ErNiGe₃ (space group Cmmm)
functional: DFT-r2SCAN
mean atoms-in-molecules (AIM) charge on Er: 1.62 e
mean atoms-in-molecules (AIM) charge on Ni: -0.56 e
mean atoms-in-molecules (AIM) charge on Ge: -0.35 e

HfV₄B₂ (space group Cmmm)
functional: DFT-r2SCAN
mean atoms-in-molecules (AIM) charge on Hf: 1.65 e
mean atoms-in-molecules (AIM) charge on V: 0.31 e
mean atoms-in-molecules (AIM) charge on B: -1.45 e

C22H13IO2 (space group P-1)
functional: r²SCAN+rVV10
mean atoms-in-molecules (AIM) charge on C: 0.06 e
mean atoms-in-molecules (AIM) charge on H: 0.07 e
mean atoms-in-molecules (AIM) charge on O: -1.16 e
mean atoms-in-molecules (AIM) charge on I: 0.20 e

CsAuI₂Cl₂ (space group P2₁/c)
functional: r²SCAN+rVV10
mean atoms-in-molecules (AIM) charge on Cs: 0.85 e
mean atoms-in-molecules (AIM) charge on Au: 0.47 e
mean atoms-in-molecules (AIM) charge on I: -0.20 e
mean atoms-in-molecules (AIM) charge on Cl: -0.46 e

Ag₇SbSe₆ (space group R3)
functional: DFT-r2SCAN
mean atoms-in-molecules (AIM) charge on Ag: 0.33 e
mean atoms-in-molecules (AIM) charge on Sb: 1.18 e
mean atoms-in-molecules (AIM) charge on Se: -0.58 e

NpFe₄Al₈ (space group I4/mmm)
functional: DFT-r2SCAN
mean atoms-in-molecules (AIM) charge on Np: 1.10 e
mean atoms-in-molecules (AIM) charge on Fe: -1.67 e
mean atoms-in-molecules (AIM) charge on Al: 0.70 e

TlAl(BO₃)₂ (space group R3̄)
functional: DFT-r2SCAN
mean atoms-in-molecules (AIM) charge on Tl: 1.75 e
mean atoms-in-molecules (AIM) charge on Al: 2.61 e
mean atoms-in-molecules (AIM) charge on B: 2.42 e
mean atoms-in-molecules (AIM) charge on O: -1.53 e

RbNdSnBr₆ (space group P312)
functional: r²SCAN+rVV10
mean atoms-in-molecules (AIM) charge on Rb: 0.86 e
mean atoms-in-molecules (AIM) charge on Nd: 2.05 e
mean atoms-in-molecules (AIM) charge on Sn: 1.22 e
mean atoms-in-molecules (AIM) charge on Br: -0.69 e

C₂₂H₂₇Cl₂NSn (space group C2)
functional: r²SCAN+rVV10
mean atoms-in-molecules (AIM) charge on N: -1.06 e
mean atoms-in-molecules (AIM) charge on H: 0.07 e
mean atoms-in-molecules (AIM) charge on Sn: 1.74 e
mean atoms-in-molecules (AIM) charge on C: -0.05 e
mean atoms-in-molecules (AIM) charge on Cl: -0.73 e

ZrNbSe₄ (space group C2/m)
functional: r²SCAN+rVV10
mean atoms-in-molecules (AIM) charge on Zr: 1.93 e
mean atoms-in-molecules (AIM) charge on Nb: 1.67 e
mean atoms-in-molecules (AIM) charge on Se: -0.90 e

Ca₄MgIn (space group C2/m)
functional: DFT-r2SCAN
mean atoms-in-molecules (AIM) charge on Ca: 1.13 e
mean atoms-in-molecules (AIM) charge on Mg: -2.01 e
mean atoms-in-molecules (AIM) charge on In: -2.50 e

MgNiP₂O₇ (space group P1̄)
functional: r²SCAN+U
mean atoms-in-molecules (AIM) charge on Mg: 1.79 e
mean atoms-in-molecules (AIM) charge on Ni: 1.43 e
mean atoms-in-molecules (AIM) charge on P: 3.90 e
mean atoms-in-molecules (AIM) charge on O: -1.57 e

CsNa(BF₄)₂ (space group R3̄)
functional: DFT-r2SCAN
mean atoms-in-molecules (AIM) charge on Cs: 0.96 e
mean atoms-in-molecules (AIM) charge on Na: 0.92 e
mean atoms-in-molecules (AIM) charge on B: 2.52 e
mean atoms-in-molecules (AIM) charge on F: -0.86 e

K2C2 (space group I41/acd)
functional: DFT-r2SCAN
mean atoms-in-molecules (AIM) charge on K: 0.81 e
mean atoms-in-molecules (AIM) charge on C: -0.81 e

Sr6Se5S (space group C2/m)
functional: r²SCAN+rVV10
mean atoms-in-molecules (AIM) charge on Sr: 1.51 e
mean atoms-in-molecules (AIM) charge on Se: -1.50 e
mean atoms-in-molecules (AIM) charge on S: -1.54 e

Ca₃Cu₄Si₄ (space group Immm)
functional: DFT-r2SCAN
mean atoms-in-molecules (AIM) charge on Ca: 1.40 e
mean atoms-in-molecules (AIM) charge on Cu: -0.47 e
mean atoms-in-molecules (AIM) charge on Si: -0.58 e

La2Ni2Zn (space group Immm)
functional: DFT-r2SCAN
mean atoms-in-molecules (AIM) charge on La: 1.13 e
mean atoms-in-molecules (AIM) charge on Ni: -0.89 e
mean atoms-in-molecules (AIM) charge on Zn: -0.49 e

ZrCoIrGa (space group F4̄3m)
functional: DFT-r2SCAN
mean atoms-in-molecules (AIM) charge on Zr: 1.64 e
mean atoms-in-molecules (AIM) charge on Co: -0.21 e
mean atoms-in-molecules (AIM) charge on Ir: -1.72 e
mean atoms-in-molecules (AIM) charge on Ga: 0.29 e

NbGaAl (space group Cmcm)
functional: DFT-r2SCAN
mean atoms-in-molecules (AIM) charge on Nb: 0.42 e
mean atoms-in-molecules (AIM) charge on Ga: -0.62 e
mean atoms-in-molecules (AIM) charge on Al: 0.20 e

Nb4Te17I4 (space group C2/c)
functional: r²SCAN+rVV10
mean atoms-in-molecules (AIM) charge on Nb: 1.22 e
mean atoms-in-molecules (AIM) charge on Te: -0.18 e
mean atoms-in-molecules (AIM) charge on I: -0.44 e

MnRhGa (space group P6₃/mmc)
functional: DFT-r2SCAN
mean atoms-in-molecules (AIM) charge on Mn: 0.71 e
mean atoms-in-molecules (AIM) charge on Rh: -0.96 e
mean atoms-in-molecules (AIM) charge on Ga: 0.25 e

K₂TiSi₆O₁₅ (space group P1̄)
functional: DFT-r2SCAN
mean atoms-in-molecules (AIM) charge on K: 0.90 e
mean atoms-in-molecules (AIM) charge on Ti: 2.47 e
mean atoms-in-molecules (AIM) charge on Si: 3.34 e
mean atoms-in-molecules (AIM) charge on O: -1.62 e

La₄N₂Te₃ (space group C2/c)
functional: r²SCAN+rVV10
mean atoms-in-molecules (AIM) charge on La: 1.79 e
mean atoms-in-molecules (AIM) charge on N: -1.71 e
mean atoms-in-molecules (AIM) charge on Te: -1.25 e

Zr₆FeSe₂ (space group P6̄2m)
functional: DFT-r2SCAN
mean atoms-in-molecules (AIM) charge on Zr: 0.86 e
mean atoms-in-molecules (AIM) charge on Fe: -1.89 e
mean atoms-in-molecules (AIM) charge on Se: -1.63 e

Y₄Se₃S (space group Pm3̄m)
functional: DFT-r2SCAN
mean atoms-in-molecules (AIM) charge on Y: 1.69 e
mean atoms-in-molecules (AIM) charge on Se: -1.69 e
mean atoms-in-molecules (AIM) charge on S: -1.70 e

C₃H₅LiO₄ (space group P2₁/c)
functional: r²SCAN+rVV10
mean atoms-in-molecules (AIM) charge on Li: 0.90 e
mean atoms-in-molecules (AIM) charge on H: 0.29 e
mean atoms-in-molecules (AIM) charge on C: 0.92 e
mean atoms-in-molecules (AIM) charge on O: -1.28 e

La₃UO₆Cl₃ (space group P6₃/m)
functional: DFT-r2SCAN
mean atoms-in-molecules (AIM) charge on La: 2.20 e
mean atoms-in-molecules (AIM) charge on U: 2.91 e
mean atoms-in-molecules (AIM) charge on O: -1.21 e
mean atoms-in-molecules (AIM) charge on Cl: -0.75 e

Nd3NbO7 (space group Cmcm)
functional: DFT-r2SCAN
mean atoms-in-molecules (AIM) charge on Nd: 2.22 e
mean atoms-in-molecules (AIM) charge on Nb: 2.87 e
mean atoms-in-molecules (AIM) charge on O: -1.36 e

LiSb₄F₁₃ (space group I4̄)
functional: DFT-r2SCAN
mean atoms-in-molecules (AIM) charge on Li: 0.95 e
mean atoms-in-molecules (AIM) charge on Sb: 2.26 e
mean atoms-in-molecules (AIM) charge on F: -0.77 e

Ti3PtBe8 (space group R3m)
functional: DFT-r2SCAN
mean atoms-in-molecules (AIM) charge on Ti: 1.10 e
mean atoms-in-molecules (AIM) charge on Pt: -3.10 e

Mg₅Sn₂Si₂ (space group Cmce)
functional: DFT-r2SCAN
mean atoms-in-molecules (AIM) charge on Mg: 1.55 e
mean atoms-in-molecules (AIM) charge on Sn: -1.53 e
mean atoms-in-molecules (AIM) charge on Si: -2.34 e

CaPdPtGa2 (space group P4/nmm)
functional: DFT-r2SCAN
mean atoms-in-molecules (AIM) charge on Ca: 1.46 e
mean atoms-in-molecules (AIM) charge on Pd: -0.70 e
mean atoms-in-molecules (AIM) charge on Pt: -1.55 e
mean atoms-in-molecules (AIM) charge on Ga: 0.39 e